Relaxed structures from a DFT study of a Si dangling bond (backed by three C) near the interface of Al2O3 on 4H-SiC(0001)

They can include metastable forms and reference structures, such as a clean host or a free molecule. Learned potentials proposed many of the starting structures, and made any amorphous part.

A reaction's end (Al50C75H5O81Si75, charge -1), relaxed in r2SCAN:
286
Lattice="11.0974 0 0 -0.4268 11.0892 0 0.2194 0.2714 24.2736" pbc="T T T"
C 8.189 0.766 0.145
C 10.343 3.085 0.226
C 7.318 3.711 0.24
C 4.287 4.418 0.167
C 6.493 6.637 0.198
C 0.466 8.194 0.172
C 5.606 9.589 0.236
C 0.042 0.099 0.307
C 5.186 1.476 0.3
C 2.232 2.295 0.348
C 3.476 7.5 0.296
C 8.689 8.892 0.281
C 2.65 10.329 0.26
C 1.31 5.227 0.401
C 9.47 5.962 0.436
Si 6.498 0.232 0.798
Si 8.623 2.492 0.787
Si 5.603 3.228 0.826
Si 4.755 6.167 0.754
Si 6.904 8.377 0.801
Si 0.933 9.899 0.827
Si 3.484 0.944 0.871
Si 0.471 1.833 0.874
Si 7.736 5.425 0.884
Si 1.737 7.005 0.854
Si 9.01 10.663 0.887
Si 2.651 4.014 0.987
Si 9.938 7.686 0.969
Si 3.931 9.19 0.961
Si 10.718 4.726 1.06
C 6.47 0.274 2.74
C 8.61 2.498 2.738
C 4.747 6.197 2.715
C 6.915 8.405 2.736
C 3.473 1.024 2.782
C 0.498 1.789 2.788
C 5.603 3.24 2.75
C 2.623 3.998 2.847
C 7.737 5.449 2.788
C 1.766 6.954 2.78
C 9.898 7.685 2.841
C 3.915 9.167 2.838
C 0.902 9.907 2.765
C 9.015 10.64 2.79
C 10.726 4.725 2.898
Si 1.766 0.534 3.392
Si 9.876 1.279 3.392
Si 6.896 2.002 3.355
Si 3.911 2.745 3.406
Si 9.002 4.214 3.425
Si 6.022 4.967 3.378
Si 3.056 5.734 3.406
Si 8.173 7.179 3.401
Si 5.197 7.917 3.374
Si 2.192 8.681 3.405
Si 10.306 9.421 3.412
Si 7.311 10.135 3.383
Si 4.34 10.892 3.407
Si 0.918 3.49 3.456
Si 0.074 6.463 3.454
C 1.762 0.535 5.309
C 9.872 1.282 5.309
C 6.884 2.01 5.28
C 3.902 2.753 5.317
C 0.915 3.491 5.348
C 9.01 4.227 5.325
C 6.025 4.974 5.293
C 3.048 5.718 5.322
C 0.064 6.455 5.343
C 8.167 7.188 5.308
C 5.185 7.92 5.294
C 2.189 8.668 5.314
C 10.301 9.417 5.314
C 7.306 10.139 5.295
C 4.324 10.893 5.316
Si 6.46 0.286 5.911
Si 3.467 1.03 5.922
Si 0.483 1.762 5.926
Si 8.579 2.505 5.92
Si 5.615 3.25 5.91
Si 2.624 3.986 5.935
Si 10.722 4.728 5.939
Si 7.732 5.467 5.923
Si 4.758 6.207 5.928
Si 1.769 6.947 5.944
Si 9.871 7.691 5.929
Si 6.884 8.417 5.923
Si 3.903 9.158 5.917
Si 0.911 9.897 5.925
Si 9.011 10.64 5.913
C 6.449 0.284 7.806
C 3.46 1.035 7.84
C 0.474 1.76 7.84
C 8.568 2.507 7.82
C 5.613 3.258 7.812
C 10.72 4.728 7.834
C 7.739 5.475 7.818
C 4.752 6.208 7.827
C 1.766 6.937 7.839
C 9.869 7.695 7.817
C 6.877 8.422 7.82
C 3.896 9.161 7.824
C 0.913 9.89 7.822
C 9.006 10.643 7.809
C 2.616 3.978 7.861
Si 8.143 0.776 8.44
Si 5.191 1.532 8.425
Si 2.174 2.251 8.417
Si 10.268 3.002 8.424
Si 4.34 4.485 8.45
Si 8.58 8.917 8.448
Si 10.717 11.102 8.426
Si 7.311 3.769 8.463
Si 1.328 5.22 8.467
Si 9.44 5.98 8.454
Si 6.464 6.698 8.465
Si 3.472 7.438 8.462
Si 0.476 8.163 8.459
Si 5.603 9.65 8.463
Si 2.615 10.388 8.452
C 8.127 0.773 10.339
C 5.207 1.548 10.297
C 10.242 3 10.307
C 4.347 4.492 10.348
C 9.459 5.999 10.332
C 8.575 8.926 10.332
C 10.719 11.085 10.316
C 7.314 3.796 10.389
C 1.327 5.21 10.376
C 6.474 6.698 10.356
C 3.462 7.436 10.366
C 0.483 8.161 10.359
C 5.595 9.647 10.373
C 2.619 10.406 10.356
C 2.22 2.283 10.463
Si 0.321 1.719 10.868
Si 8.527 2.496 10.916
Si 8.979 10.634 10.934
Si 6.424 0.281 10.992
Si 3.577 1 10.956
Si 5.623 3.263 10.96
Si 2.66 4.081 10.968
Si 10.687 4.734 10.961
Si 4.778 6.226 10.966
Si 1.754 6.929 10.987
Si 9.858 7.72 10.992
Si 6.878 8.414 11.016
Si 3.894 9.152 10.976
Si 0.919 9.869 10.972
Si 7.79 5.54 11.059
H 1.95 2.126 11.543
H 0.413 1.711 12.347
O 10.575 4.651 12.538
H 4.741 6.187 12.456
O 6.19 0.352 12.617
O 3.636 1.126 12.62
O 8.419 2.423 12.568
O 5.58 3.177 12.625
O 2.771 4.029 12.639
O 1.832 6.876 12.645
O 9.743 7.904 12.642
O 6.91 8.285 12.613
O 3.783 9.253 12.62
O 0.911 9.689 12.607
O 9.062 10.739 12.562
O 8.007 5.704 12.687
Al 4.28 10.814 13.522
Al 3.963 2.88 13.625
Al 8.095 7.443 13.617
Al 9.336 4.144 13.694
Al 2.012 8.5 13.712
Al 9.556 1.054 13.786
Al 6.892 2.349 13.778
Al 10.161 9.424 13.754
Al 2.56 5.453 13.967
O 10.316 2.64 14.143
O 10.513 11.14 14.394
O 7.951 1.028 14.626
O 7.717 3.779 14.581
O 2.727 10.173 14.588
O 5.093 1.9 14.652
O 2.903 7.114 14.728
O 8.683 8.907 14.663
O 2.056 1.77 14.774
O 3.914 4.386 14.755
O 0.469 8.733 14.784
O 1.243 4.61 14.94
Al 1.137 11.12 14.864
Al 0.702 2.866 15.06
O 9.734 5.27 15.059
O 5.199 10.409 15.117
O 7.561 6.835 15.269
Al 7.841 5.142 15.755
Al 6.681 11.183 15.824
Al 0.115 5.56 15.968
Al 3.872 9.628 16.09
Al 4.709 1.424 16.308
Al 8.097 8.4 16.305
Al 4.425 4.421 16.456
Al 2.9 7.215 16.499
O 11.019 2.45 16.637
O 1.027 6.907 16.637
Al 0.403 8.635 16.633
O 0.633 10.714 16.582
O 6.216 4.363 16.714
O 4.567 8.052 16.815
O 2.336 8.918 16.839
O 6.367 1.383 16.887
O 7.394 10.052 16.945
O 3.479 11.13 17.004
O 9.716 8.472 17.145
O 4.032 2.811 17.193
O 3.26 5.58 17.247
O 8.779 5.091 17.314
Al 0.275 0.974 17.522
O 0.269 4.777 17.598
Al 6.855 2.93 17.671
Al 9.958 3.63 17.711
O 7.211 7.524 17.812
O 8.527 2.569 17.917
Al 1.95 10.484 17.871
O 1.871 1.133 18.338
Al 1.818 5.288 18.35
Al 8.515 6.461 18.411
Al 5.42 7.83 18.404
O 10.129 0.255 18.492
O 0.621 9.027 18.579
Al 3.234 2.192 18.669
Al 7.175 10.337 18.75
Al 9.967 8.949 18.973
O 5.587 9.601 18.988
O 2.289 3.677 19.125
O 10.442 2.869 19.277
O 6.203 3.389 19.329
Al 9.188 1.497 19.4
O 9.778 7.185 19.408
O 2.618 10.064 19.423
O 4.563 1.165 19.545
O 5.492 6.271 19.498
O 7.398 0.866 19.553
O 1.639 6.495 19.642
O 3.768 7.938 19.609
Al 1.987 8.364 19.722
O 8.355 9.411 19.667
O 8.18 5.398 19.796
Al 4.241 10.415 19.834
Al 6.532 4.989 20.006
Al 0.84 3.181 20.053
Al 5.97 1.997 20.438
Al 4.415 6.899 20.841
O 1.302 1.799 20.943
Al 9.39 6.239 20.942
O 9.666 1.023 21.136
O 10.464 9.627 21.098
O 0.62 4.467 21.165
Al 0.332 0.31 21.54
O 4.373 2.677 21.513
Al 1.472 6.09 21.456
Al 8.593 9.211 21.471
O 3.398 5.613 21.594
O 1.756 8.377 21.552
O 4.348 10.271 21.613
O 8.233 7.401 21.665
O 7.229 2.281 21.811
O 6.467 5.068 21.822
O 10.876 6.822 21.794
O 5.669 7.82 21.751
Al 2.828 1.6 21.861
O 7.222 10.29 21.997
O 1.801 11.027 21.974
O 9.224 4.663 22.069
Al 8.355 0.863 22.371
Al 0.056 8.473 22.447
Al 6.84 6.762 22.515
Al 5.651 9.489 22.545
Al 7.668 3.892 22.559
Al 3.907 4.145 22.575
Al 2.802 9.697 22.59
Al 10.865 4.293 22.738
O 11.046 0.547 23.201
O 2.604 2.828 23.152
O 1.259 5.326 23.241
O 3.703 8.222 23.18
O 9.371 9.095 23.153
H 5.395 1.741 23.477
H 9.739 6.291 23.622

A reaction's end (Al50C75H5O81Si75, charge -1), relaxed in r2SCAN:
286
Lattice="11.0974 0 0 -0.4268 11.0892 0 0.2194 0.2714 24.2736" pbc="T T T"
C 8.19 0.77 0.146
C 10.344 3.087 0.227
C 7.32 3.713 0.242
C 4.289 4.42 0.168
C 6.497 6.64 0.199
C 0.467 8.197 0.172
C 5.609 9.592 0.236
C 0.043 0.102 0.305
C 5.188 1.478 0.302
C 2.233 2.297 0.348
C 3.477 7.501 0.294
C 8.691 8.895 0.283
C 2.651 10.331 0.259
C 1.311 5.229 0.399
C 9.472 5.964 0.438
Si 6.501 0.235 0.801
Si 8.625 2.494 0.79
Si 5.605 3.23 0.829
Si 4.757 6.169 0.754
Si 6.907 8.38 0.802
Si 0.934 9.902 0.825
Si 3.485 0.946 0.871
Si 0.472 1.835 0.875
Si 7.738 5.428 0.887
Si 1.738 7.007 0.853
Si 9.012 10.666 0.889
Si 2.652 4.016 0.987
Si 9.939 7.688 0.971
Si 3.933 9.191 0.959
Si 10.72 4.728 1.061
C 6.475 0.277 2.743
C 8.613 2.501 2.742
C 4.751 6.199 2.713
C 6.918 8.407 2.738
C 3.476 1.025 2.782
C 0.499 1.791 2.789
C 5.608 3.24 2.753
C 2.626 4 2.847
C 7.74 5.45 2.792
C 1.767 6.957 2.778
C 9.9 7.686 2.843
C 3.918 9.168 2.836
C 0.904 9.91 2.764
C 9.017 10.643 2.792
C 10.728 4.726 2.9
Si 1.767 0.537 3.394
Si 9.879 1.282 3.396
Si 6.902 2.004 3.363
Si 3.914 2.746 3.406
Si 9.004 4.214 3.43
Si 6.024 4.968 3.38
Si 3.06 5.738 3.402
Si 8.175 7.181 3.403
Si 5.199 7.918 3.375
Si 2.195 8.684 3.403
Si 10.309 9.424 3.412
Si 7.315 10.137 3.386
Si 4.344 10.892 3.406
Si 0.92 3.491 3.458
Si 0.076 6.463 3.455
C 1.764 0.539 5.311
C 9.877 1.283 5.315
C 6.895 2.012 5.296
C 3.908 2.753 5.313
C 0.918 3.493 5.349
C 9.014 4.227 5.335
C 6.027 4.974 5.295
C 3.053 5.723 5.312
C 0.067 6.454 5.348
C 8.169 7.188 5.311
C 5.189 7.921 5.295
C 2.192 8.672 5.311
C 10.304 9.419 5.314
C 7.31 10.139 5.299
C 4.332 10.893 5.309
Si 6.463 0.285 5.916
Si 3.476 1.029 5.92
Si 0.487 1.765 5.936
Si 8.593 2.506 5.939
Si 5.617 3.249 5.916
Si 2.633 3.992 5.928
Si 10.727 4.725 5.942
Si 7.732 5.467 5.924
Si 4.76 6.207 5.928
Si 1.775 6.95 5.938
Si 9.874 7.695 5.925
Si 6.886 8.417 5.926
Si 3.907 9.161 5.915
Si 0.915 9.9 5.925
Si 9.015 10.642 5.917
C 6.452 0.283 7.811
C 3.472 1.029 7.814
C 5.617 3.254 7.817
C 2.626 3.989 7.829
C 7.738 5.473 7.821
C 4.755 6.206 7.83
C 1.77 6.941 7.833
C 9.87 7.698 7.813
C 6.878 8.419 7.826
C 3.897 9.161 7.823
C 0.916 9.891 7.82
C 9.011 10.644 7.814
C 0.485 1.766 7.852
C 8.594 2.511 7.867
C 10.725 4.728 7.854
Si 8.143 0.766 8.448
Si 5.183 1.525 8.432
Si 2.21 2.262 8.444
Si 10.308 3.004 8.442
Si 9.434 5.989 8.437
Si 8.579 8.92 8.449
Si 10.725 11.104 8.433
Si 7.307 3.768 8.472
Si 4.334 4.481 8.452
Si 1.349 5.22 8.45
Si 6.461 6.695 8.47
Si 3.476 7.439 8.459
Si 0.48 8.165 8.452
Si 5.601 9.647 8.466
Si 2.618 10.396 8.451
C 8.103 0.746 10.342
C 5.176 1.535 10.307
C 9.429 6.024 10.316
C 8.564 8.931 10.334
C 10.723 11.059 10.32
C 2.206 2.261 10.356
C 10.256 2.921 10.411
C 7.3 3.785 10.395
C 4.315 4.473 10.354
C 1.338 5.204 10.364
C 6.462 6.683 10.366
C 3.462 7.431 10.363
C 0.481 8.14 10.354
C 5.583 9.633 10.378
C 2.611 10.403 10.359
Si 0.542 1.641 10.895
Si 8.465 2.45 10.922
Si 10.712 4.897 10.939
Si 8.985 10.639 10.939
Si 6.389 0.268 10.995
Si 3.498 1.037 10.965
Si 5.591 3.247 10.967
Si 2.619 3.984 10.973
Si 4.756 6.202 10.968
Si 1.768 6.925 10.982
Si 9.848 7.746 10.988
Si 6.868 8.405 11.019
Si 3.879 9.151 10.978
Si 0.919 9.846 10.963
Si 7.771 5.524 11.063
H 10.505 3.193 11.474
H 0.537 1.657 12.37
O 10.566 4.674 12.505
H 4.721 6.176 12.46
O 6.17 0.332 12.62
O 3.61 1.121 12.633
O 8.378 2.414 12.569
O 5.552 3.167 12.632
O 2.731 4.003 12.644
O 1.826 6.864 12.639
O 9.737 7.902 12.64
O 6.912 8.264 12.615
O 3.757 9.243 12.625
O 0.893 9.671 12.602
O 9.06 10.746 12.569
O 8.035 5.668 12.693
Al 4.256 10.817 13.518
Al 3.885 2.833 13.636
Al 8.104 7.457 13.628
Al 9.29 4.203 13.682
Al 2.008 8.503 13.707
Al 9.542 1.071 13.783
Al 6.856 2.363 13.789
Al 10.17 9.442 13.751
Al 2.556 5.449 13.954
O 10.301 2.677 14.089
O 10.517 11.169 14.39
O 7.939 1.042 14.63
O 7.699 3.792 14.587
O 2.714 10.189 14.589
O 5.073 1.899 14.658
O 2.894 7.117 14.723
O 8.69 8.915 14.663
O 2.064 1.807 14.768
O 3.89 4.378 14.754
O 0.461 8.733 14.782
O 1.22 4.628 14.923
Al 1.141 11.152 14.864
Al 0.683 2.886 15.03
O 9.723 5.306 15.041
O 5.188 10.411 15.118
O 7.546 6.847 15.267
Al 7.807 5.154 15.765
Al 6.669 11.187 15.821
Al 0.103 5.576 15.96
Al 3.863 9.635 16.093
Al 4.703 1.428 16.315
Al 8.093 8.411 16.306
Al 4.409 4.424 16.448
Al 2.893 7.22 16.494
O 10.995 2.455 16.604
O 1.02 6.914 16.641
Al 0.399 8.643 16.628
O 0.63 10.732 16.575
O 6.204 4.375 16.715
O 4.558 8.058 16.818
O 2.328 8.925 16.835
O 6.361 1.389 16.889
O 7.387 10.058 16.941
O 3.47 11.137 17.008
O 9.711 8.479 17.144
O 4.029 2.817 17.198
O 3.252 5.586 17.243
O 8.777 5.104 17.303
Al 0.264 0.991 17.513
O 0.263 4.779 17.584
Al 6.843 2.937 17.674
Al 9.952 3.636 17.7
O 7.207 7.53 17.81
O 8.517 2.586 17.921
Al 1.938 10.493 17.872
O 1.859 1.146 18.335
Al 1.808 5.297 18.343
Al 8.512 6.468 18.409
Al 5.412 7.837 18.406
O 10.116 0.265 18.478
O 0.616 9.04 18.576
Al 3.226 2.2 18.671
Al 7.173 10.345 18.748
Al 9.963 8.954 18.969
O 5.583 9.609 18.986
O 2.284 3.688 19.122
O 10.45 2.866 19.258
O 6.196 3.398 19.331
Al 9.184 1.505 19.396
O 9.777 7.19 19.405
O 2.614 10.072 19.421
O 4.556 1.172 19.546
O 5.49 6.281 19.502
O 7.394 0.874 19.55
O 1.633 6.503 19.639
O 3.765 7.946 19.613
Al 1.984 8.372 19.722
O 8.353 9.418 19.665
O 8.179 5.401 19.791
Al 4.236 10.422 19.834
Al 6.529 4.997 20.008
Al 0.838 3.187 20.05
Al 5.965 2.005 20.44
Al 4.412 6.909 20.848
O 1.303 1.806 20.942
Al 9.389 6.243 20.94
O 9.667 1.035 21.131
O 10.461 9.634 21.098
O 0.613 4.472 21.161
Al 0.333 0.317 21.54
O 4.374 2.684 21.514
Al 1.469 6.094 21.453
Al 8.594 9.217 21.47
O 3.395 5.619 21.594
O 1.753 8.385 21.55
O 4.348 10.277 21.613
O 8.233 7.406 21.661
O 7.228 2.287 21.811
O 6.467 5.075 21.823
O 10.874 6.828 21.792
O 5.671 7.828 21.754
Al 2.828 1.607 21.861
O 7.225 10.298 21.995
O 1.802 11.034 21.975
O 9.223 4.668 22.068
Al 8.359 0.871 22.372
Al 0.055 8.478 22.448
Al 6.842 6.769 22.517
Al 5.655 9.499 22.544
Al 7.667 3.897 22.56
Al 3.907 4.151 22.576
Al 2.802 9.701 22.591
Al 10.863 4.297 22.738
O 11.041 0.549 23.2
O 2.603 2.834 23.152
O 1.257 5.329 23.239
O 3.698 8.221 23.176
O 9.371 9.096 23.153
H 5.399 1.742 23.479
H 9.74 6.294 23.624

A reaction's end (Al50C75H5O81Si75, charge -1), relaxed in r2SCAN:
286
Lattice="11.0974 0 0 -0.4268 11.0892 0 0.2194 0.2714 24.2736" pbc="T T T"
C 8.184 0.769 0.142
C 10.339 3.086 0.218
C 7.314 3.714 0.236
C 4.283 4.42 0.161
C 6.488 6.64 0.196
C 0.461 8.197 0.164
C 5.601 9.592 0.233
C 0.036 0.1 0.302
C 5.182 1.479 0.296
C 2.227 2.297 0.344
C 3.471 7.502 0.289
C 8.685 8.894 0.277
C 2.645 10.332 0.253
C 1.306 5.229 0.392
C 9.466 5.964 0.43
Si 6.494 0.235 0.799
Si 8.619 2.494 0.786
Si 5.599 3.23 0.825
Si 4.75 6.169 0.753
Si 1.732 7.008 0.848
Si 6.9 8.381 0.801
Si 0.927 9.902 0.825
Si 3.481 0.947 0.868
Si 0.467 1.835 0.871
Si 7.732 5.428 0.882
Si 9.007 10.665 0.887
Si 2.646 4.017 0.983
Si 9.934 7.688 0.967
Si 3.926 9.192 0.96
Si 10.715 4.728 1.055
C 6.47 0.276 2.736
C 8.609 2.501 2.732
C 5.602 3.243 2.744
C 4.746 6.2 2.709
C 6.914 8.408 2.733
C 3.472 1.025 2.775
C 0.496 1.791 2.78
C 2.622 4.002 2.84
C 7.736 5.452 2.784
C 1.763 6.958 2.771
C 9.896 7.688 2.836
C 3.912 9.169 2.833
C 0.901 9.91 2.76
C 9.013 10.642 2.786
C 10.725 4.727 2.89
Si 1.765 0.537 3.39
Si 9.876 1.281 3.39
Si 6.895 2.005 3.354
Si 3.91 2.748 3.401
Si 9.001 4.216 3.422
Si 6.021 4.969 3.375
Si 3.054 5.739 3.4
Si 8.172 7.183 3.399
Si 5.195 7.92 3.372
Si 2.19 8.685 3.404
Si 10.305 9.424 3.411
Si 7.311 10.139 3.383
Si 4.34 10.893 3.404
Si 0.916 3.492 3.452
Si 0.073 6.465 3.451
C 1.764 0.538 5.301
C 9.876 1.283 5.301
C 6.888 2.013 5.277
C 3.904 2.756 5.306
C 0.916 3.494 5.338
C 9.012 4.229 5.319
C 6.026 4.977 5.288
C 3.049 5.726 5.309
C 0.065 6.457 5.339
C 8.169 7.193 5.304
C 5.187 7.925 5.29
C 2.188 8.673 5.312
C 10.303 9.42 5.312
C 7.309 10.143 5.294
C 4.327 10.895 5.306
Si 6.459 0.289 5.909
Si 3.471 1.033 5.917
Si 0.487 1.765 5.929
Si 8.586 2.505 5.917
Si 5.615 3.25 5.905
Si 2.627 3.994 5.925
Si 10.726 4.727 5.939
Si 7.735 5.47 5.916
Si 4.758 6.211 5.92
Si 1.77 6.951 5.941
Si 9.875 7.695 5.927
Si 6.885 8.422 5.921
Si 3.903 9.164 5.914
Si 0.912 9.904 5.928
Si 9.016 10.646 5.915
C 6.448 0.287 7.806
C 3.468 1.038 7.814
C 0.488 1.766 7.827
C 8.581 2.506 7.815
C 5.618 3.258 7.807
C 2.624 3.993 7.825
C 10.725 4.727 7.834
C 7.745 5.479 7.808
C 4.756 6.213 7.82
C 1.765 6.943 7.838
C 9.873 7.698 7.816
C 6.879 8.425 7.819
C 3.896 9.166 7.823
C 0.914 9.898 7.826
C 9.013 10.648 7.812
Si 8.144 0.778 8.432
Si 5.179 1.531 8.424
Si 2.198 2.269 8.447
Si 10.29 2.993 8.436
Si 7.325 3.768 8.44
Si 4.335 4.487 8.432
Si 9.448 5.98 8.448
Si 8.584 8.92 8.444
Si 10.727 11.124 8.439
Si 1.338 5.215 8.458
Si 6.467 6.697 8.455
Si 3.472 7.441 8.453
Si 0.479 8.173 8.461
Si 5.603 9.653 8.459
Si 2.617 10.407 8.451
C 8.116 0.77 10.33
C 5.174 1.55 10.31
C 10.272 2.982 10.328
C 4.338 4.483 10.335
C 9.464 5.999 10.33
C 8.573 8.926 10.329
C 10.725 11.113 10.334
C 2.198 2.28 10.374
C 7.339 3.79 10.357
C 1.337 5.199 10.375
C 6.474 6.69 10.351
C 3.459 7.436 10.359
C 0.484 8.165 10.373
C 5.588 9.648 10.377
C 2.616 10.423 10.362
Si 0.471 1.759 10.905
Si 8.553 2.486 10.891
Si 5.643 3.268 10.888
Si 2.639 4.003 10.95
Si 4.769 6.215 10.946
Si 8.988 10.645 10.905
Si 6.401 0.291 10.983
Si 3.484 1.064 10.972
Si 10.696 4.722 10.95
Si 7.796 5.528 11.034
Si 1.753 6.917 10.967
Si 9.855 7.721 10.989
Si 6.873 8.41 11.006
Si 3.879 9.159 10.955
Si 0.914 9.89 10.969
H 0.486 1.712 12.385
H 4.733 6.181 12.44
O 8.405 2.393 12.55
O 10.595 4.672 12.538
O 9.021 10.716 12.546
O 6.15 0.363 12.615
O 5.686 3.25 12.572
O 2.829 4.053 12.648
O 1.831 6.876 12.639
O 6.888 8.253 12.606
O 3.749 9.238 12.615
O 0.926 9.733 12.621
O 3.585 1.152 12.668
O 8.022 5.663 12.682
O 9.717 7.902 12.651
Al 4.236 10.818 13.486
Al 4.201 3.177 13.566
Al 8.052 7.401 13.615
Al 2.069 8.519 13.649
Al 9.496 1.069 13.738
Al 9.308 4.199 13.653
Al 10.006 9.438 13.724
H 2.304 1.524 13.787
Al 6.921 2.357 13.762
Al 2.536 5.502 13.931
O 10.251 2.654 14.116
O 10.347 11.11 14.448
O 7.919 1.033 14.617
O 5.103 2.06 14.649
O 7.714 3.787 14.577
O 2.711 10.142 14.591
O 1.86 1.56 14.672
O 2.877 7.151 14.717
O 8.602 8.872 14.668
O 3.966 4.533 14.753
O 0.451 8.884 14.798
O 1.261 4.562 14.927
Al 0.94 10.768 14.857
Al 0.609 2.856 15.018
O 9.742 5.27 15.051
O 5.141 10.512 15.121
O 7.526 6.798 15.27
Al 7.834 5.124 15.768
Al 6.67 11.196 15.827
Al 0.123 5.538 15.954
Al 3.834 9.66 16.085
Al 4.72 1.44 16.266
Al 8.052 8.382 16.316
Al 4.434 4.457 16.471
Al 2.875 7.24 16.486
O 11.026 2.446 16.615
O 0.991 6.928 16.563
O 0.573 10.698 16.627
O 6.221 4.368 16.735
Al 0.356 8.628 16.679
O 4.545 8.084 16.802
O 6.359 1.397 16.886
O 2.307 8.934 16.854
O 7.359 10.047 16.94
O 3.438 11.174 16.983
O 3.997 2.824 17.146
O 3.244 5.606 17.246
O 9.674 8.459 17.159
O 8.798 5.102 17.311
Al 0.24 0.981 17.538
O 0.293 4.776 17.588
Al 6.849 2.929 17.69
Al 9.963 3.644 17.713
O 7.18 7.515 17.809
O 8.527 2.588 17.922
Al 1.931 10.503 17.868
O 1.847 1.146 18.331
Al 1.835 5.27 18.371
Al 8.501 6.466 18.41
Al 5.389 7.841 18.404
O 10.09 0.254 18.493
Al 3.233 2.185 18.643
O 0.593 9 18.591
Al 7.158 10.343 18.751
Al 9.945 8.945 19.009
O 5.566 9.612 18.981
O 2.303 3.669 19.131
O 10.465 2.849 19.251
O 6.179 3.393 19.332
Al 9.171 1.503 19.407
O 9.761 7.178 19.415
O 2.596 10.071 19.414
O 7.383 0.877 19.541
O 4.549 1.168 19.529
O 5.467 6.273 19.492
O 1.635 6.492 19.637
O 3.756 7.948 19.606
Al 1.972 8.365 19.722
O 8.323 9.402 19.67
O 8.159 5.394 19.786
Al 4.22 10.418 19.834
Al 6.51 4.995 20.007
Al 0.847 3.174 20.056
Al 5.943 2.005 20.45
Al 4.4 6.907 20.845
O 1.294 1.793 20.946
Al 9.373 6.231 20.945
O 9.655 1.032 21.134
O 10.441 9.621 21.077
O 0.609 4.467 21.152
Al 0.32 0.307 21.538
O 4.369 2.668 21.511
Al 1.461 6.094 21.459
O 1.742 8.371 21.547
Al 8.568 9.206 21.476
O 3.389 5.611 21.587
O 4.333 10.277 21.609
O 8.218 7.395 21.663
O 5.662 7.825 21.742
O 7.218 2.284 21.806
O 6.453 5.069 21.82
O 10.862 6.821 21.788
Al 2.819 1.591 21.866
O 7.207 10.296 21.994
O 1.786 11.018 21.966
O 9.215 4.658 22.056
Al 8.346 0.866 22.377
Al 0.039 8.471 22.446
Al 6.825 6.763 22.518
Al 5.635 9.493 22.547
Al 7.658 3.893 22.558
Al 3.901 4.144 22.575
Al 2.788 9.696 22.598
Al 10.857 4.294 22.734
O 2.598 2.829 23.145
O 9.361 9.092 23.144
O 11.032 0.531 23.195
O 1.252 5.327 23.231
O 3.698 8.222 23.169
H 5.394 1.74 23.473
H 9.734 6.293 23.616
